Simulation summary

compound	space group	system	method	remark	result
Ce-doped SrTiO3 perovskite (1 Ce replacing Ti per 4 f.u.)	-	stress-free, space group P1, pseudocubic axes a ≤ b ≤ c	DFT-PBEsol	the same calculation in PBEsol on the r2SCAN+rVV10 structure missed its lab check	aa component of the electronic dielectric tensor 5.59; optical dielectric constant along the b axis 5.57; ε∞ along c 5.28
t-Hf0.5Zr0.5O2:Sr (P42/nmc) with 6.25% Sr on the cation sublattice and 3.12% charge-compensating V_O on the O sublattice	-	zero stress, one Hf15Zr15Sr2O62 special quasirandom structure (SQS)	r2SCAN+rVV10	this method missed its lab check; the tetragonal cell is distorted, and is tetragonal only on average	relative energy with respect to the ferroelectric Pca2_1 phase -21.5 meV per formula unit
ferroelectric orthorhombic hafnium oxide	-	boron-for-oxygen substitution (BO), 4a site, nearest neighbours 3 Hf + 1 O, d_avg = 2.21 Å	DD-RSH-CAM	-	dNN(B–O) at q = +1 1.52 Å; distance of the B atom from the lattice site, charge +1 1.23 Å; dNN(B–O) at q = 0 1.52 Å; distance of the B atom from the lattice site, charge 0 0.96 Å; dNN(B–O) at q = -1 1.59 Å; distance of the B atom from the lattice site, charge -1 1.02 Å
cluster of 6 Au atoms on the bare GaN(10-10) surface	-	without surface reaction	DFT-PBEsol	the same calculation in r2SCAN+rVV10 missed its lab check; a larger cell may hold a lower, longer shape	energy of the heaped or upright form less the flat-lying form -0.24 eV
hexagonal indium nitride	-	zinc-for-indium substitution (ZnIn)	r2SCAN with HSE06 band edges	an unsure finite-size correction; may be too deep; only probably shallow; this method missed its lab check	acceptor ionization energy (−/0) 0.10 eV; transition level ε(−/0) measured down from the CBM 0.58 eV
S segregated at the Σ7 (321)[-111] symmetric tilt grain boundary in fcc Cu	-	1 solute atom per 0.96 nm²	DFT (r2SCAN)	not checked against measurements	E_seg^FS (substitutional site in bulk Cu → most stable site on either fracture surface, negative = bound) -2.56 eV
gas-phase dissociation Si(OH)2(OMe)2⁺ → Si(OH)(OMe)2⁺ + OH	-	-	ωB97M-V//ωB97X-D3(BJ)	not checked against measurements	fragmentation energy at 0 K 2.29 eV
benzotriazole adsorbed on bare anatase TiO2(101)	-	intact molecule, surface coverage 0.86 nm^-2	rev-vdW-DF2//r2SCAN+rVV10	-	electronic adsorption energy ΔE_ads, exothermic negative -1.24 eV
diamond cubic Si	Fd-3m	vacancy of Si next to a vacancy of Si, in its lowest form at each charge	DFT (r2SCAN)	the spin is unsure	transition level ε(0/+) measured from the VBM 0.04 eV; pressure derivative of the (+1/0) level position above the valence-band maximum -27 meV/GPa; d(EC − ET)/dp, +1/0 level 10 meV/GPa
the gas-phase dissociative ionization e⁻ + ZnEt(SH) → ZnEt + SH⁺ + 2 e⁻	-	-	B2GP-PLYP-D3(BJ)//ωB97X-D3(BJ)	not checked against measurements	0 K thermochemical limit for the reaction 13.89 eV
amorphous InGaZnO4	-	O atom (bonded to 1 In, 2 Ga and 1 Zn; 3.41 Å from the defect) at interstitial H (charge -1; as a hydroxyl; nearest metals Zn at 2.5 Å, Zn at 2.5 Å, Ga at 2.7 Å, In at 2.9 Å and Ga at 3.0 Å)	DFT (r2SCAN)	not checked against measurements; a learned potential made the glass; it may ionize in a larger cell; metals trap two of the electrons, and in HSE06 such forms are almost never as stable as charge +1; without the cell's charged background, about 0.2 eV higher per unit of positive charge; with the core hole its sign may differ	initial-state ΔBE(O 1s) vs. the O mean in the defect-free film 0.36 eV; defect-induced initial-state shift in the O 1s binding energy of the same atom 0.00 eV
ordered PbZr0.5Ti0.5O3	R3m, #160	hydrogen-for-oxygen substitution (HO), at the 9b lattice site, whose 1 titanium and 1 zirconium neighbours lie at a mean distance of 2.05 Å	r2SCAN with HSE06 band edges + a polaron self-interaction correction	a charge may not be stable; the host's gap is unsure; the carriers probably lie mostly on the host's atoms; this method missed its lab check	transition level ε(0/+) measured from the VBM 3.23 eV; donor ionization energy (0/+) 0.65 eV